H-terminated Si(100)-(2×1) (initially one H per dimer atom) with 0.8 H atoms per nm² replaced by Br, recoil ejection of SiBr from the surface, kick along the outward normal to the group SiBr as a whole, which has 3 Si-Si bonds to the surface and whose Si lies 2.08 Å below the highest atom, 1.18 nm² cell at 0 K, one trajectory after a recoil of 19.06 eV, the departing fragment being the kicked atoms with any ligands that hung on them, less any that have broken away; r2SCAN molecular dynamics; sphere-projected magnetic moment of the leaving fragment at 72.03 fs 0.00 Bohr magnetons; sphere-projected magnetic moment of the leaving fragment at 85.81 fs 0.00 Bohr magnetons; sphere-projected magnetic moment of the leaving fragment at 98.13 fs 0.03 Bohr magnetons
α-quartz SiO2(0001) with 9.7 F per nm², recoil ejection of SiF2 from the surface, 17.83 eV recoil of SiF$_{2}$ as a whole along the outward surface normal, 2 Si-O bonds to the surface, Si 1.29 Å below the highest atom, 1.44 nm² cell, 0 K, single trajectory, departing fragment = kicked atoms plus any ligands still attached, minus any atoms that broke away; r2SCAN molecular dynamics (remark: may be off, as the trajectory didn't conserve energy well); sphere-projected magnetic moment of the leaving fragment at 7.5 fs 0.00 Bohr magnetons; sphere-projected magnetic moment of the leaving fragment at 16.46 fs 0.00 Bohr magnetons; sphere-projected magnetic moment of the leaving fragment at 26.15 fs 0.00 Bohr magnetons; sphere-projected magnetic moment of the leaving fragment at 42.21 fs 0.00 Bohr magnetons; sphere-projected magnetic moment of the leaving fragment at 79.44 fs 0.00 Bohr magnetons; sphere-projected magnetic moment of the leaving fragment at 157.06 fs 0.00 Bohr magnetons
initially adsorbate-free Mo(110) slab with H added at an areal density of 4.8 nm⁻², recoil ejection of MoH from the surface, collective kick of the MoH unit (shared ligands in) along the surface normal, outward, 10 Mo–Mo, 1 Mo–H and 2 H–Mo bonds to the surface, Mo at −1.10 Å relative to the highest atom, 0.84 nm² cell, 0 K, one 7.958 eV trajectory, departing species = kicked atoms with ligands that went along, minus any shed; r2SCAN molecular dynamics; sphere-projected magnetic moment of the leaving fragment at 13.99 fs 0.00 Bohr magnetons; sphere-projected magnetic moment of the leaving fragment at 27.19 fs 2.24 Bohr magnetons; sphere-projected magnetic moment of the leaving fragment at 44.79 fs 3.03 Bohr magnetons; sphere-projected magnetic moment of the leaving fragment at 62.39 fs 3.70 Bohr magnetons; sphere-projected magnetic moment of the leaving fragment at 84.39 fs 4.13 Bohr magnetons; sphere-projected magnetic moment of the leaving fragment at 110.79 fs 4.32 Bohr magnetons
initially bare monoclinic HfO2(-111), then modified (O replaced by 2 Br: 3.1 per nm²), recoil ejection of Hf from the surface, kick along the outward normal to the Hf atom, which has 5 Hf-O and 2 Hf-Br bonds to the surface and lies 2.43 Å below the highest atom, 1.31 nm² cell at 0 K, one trajectory after a recoil of 18.24 eV, the departing fragment being the kicked atoms with any ligands that hung on them, less any that have broken away; r2SCAN molecular dynamics (remark: may be off, as the trajectory didn't conserve energy well); sphere-projected magnetic moment of the leaving fragment at 13.35 fs 0.00 Bohr magnetons; sphere-projected magnetic moment of the leaving fragment at 24.68 fs 0.00 Bohr magnetons; sphere-projected magnetic moment of the leaving fragment at 40.73 fs 0.00 Bohr magnetons; sphere-projected magnetic moment of the leaving fragment at 58.73 fs 0.00 Bohr magnetons; sphere-projected magnetic moment of the leaving fragment at 85.73 fs 0.00 Bohr magnetons; sphere-projected magnetic moment of the leaving fragment at 121.73 fs 0.00 Bohr magnetons
GaN(0001) with an Cl to top-Ga ratio of 3:4, recoil ejection of GaCl from the surface, one trajectory at a recoil energy of 8.724 eV, collective outward-normal kick to GaCl including bridging ligands, 3 Ga-N, 1 Ga-Cl and 1 Cl-Ga surface bonds, Ga 2.12 Å below the highest atom, 1.05 nm² cell, 0 K, departing species defined as the kicked atoms and any ligands hanging on them, excluding any that split off; r2SCAN molecular dynamics (remark: may be off, as the trajectory didn't conserve energy well); sphere-projected magnetic moment of the leaving fragment at 14.48 fs 0.00 Bohr magnetons; sphere-projected magnetic moment of the leaving fragment at 30.21 fs 0.00 Bohr magnetons; sphere-projected magnetic moment of the leaving fragment at 49.86 fs 0.00 Bohr magnetons; sphere-projected magnetic moment of the leaving fragment at 75.12 fs 0.00 Bohr magnetons; sphere-projected magnetic moment of the leaving fragment at 106 fs 0.00 Bohr magnetons; sphere-projected magnetic moment of the leaving fragment at 148.1 fs 0.00 Bohr magnetons
monolayer of MoS2, then modified (S replaced by F: 8.6 per nm²), recoil ejection of MoF from the surface, kick along the outward normal to the group MoF as a whole with ligands that it shared with its neighbours, which has 3 Mo-S, 2 Mo-F and 2 F-Mo bonds to the surface and whose Mo lies 1.90 Å below the highest atom, 1.40 nm² cell at 0 K, one trajectory after a recoil of 10.65 eV, the departing fragment being the kicked atoms with any ligands that hung on them, less any that have broken away; r2SCAN molecular dynamics; sphere-projected magnetic moment of the leaving fragment at 140.5 fs 3.36 Bohr magnetons; sphere-projected magnetic moment of the leaving fragment at 172.87 fs 3.42 Bohr magnetons; sphere-projected magnetic moment of the leaving fragment at 215.37 fs 3.36 Bohr magnetons; sphere-projected magnetic moment of the leaving fragment at 260.43 fs 3.29 Bohr magnetons
initially adsorbate-free Cu(111) slab with H added at an areal density of 27.3 nm⁻², recoil ejection of Cu from the surface, kick along the outward normal to the Cu atom, which has 9 Cu-Cu and 4 Cu-H bonds to the surface and lies 0.98 Å below the highest atom, 0.66 nm² cell at 0 K, one trajectory after a recoil of 6.027 eV, the departing fragment being the kicked atoms with any ligands that hung on them, less any that have broken away; r2SCAN molecular dynamics (remark: may be off, as the trajectory didn't conserve energy well); sphere-projected magnetic moment of the leaving fragment at 104.25 fs 0.00 Bohr magnetons; sphere-projected magnetic moment of the leaving fragment at 129.84 fs 0.00 Bohr magnetons; sphere-projected magnetic moment of the leaving fragment at 161.63 fs 0.00 Bohr magnetons; sphere-projected magnetic moment of the leaving fragment at 194.51 fs 0.00 Bohr magnetons; sphere-projected magnetic moment of the leaving fragment at 229.21 fs 0.00 Bohr magnetons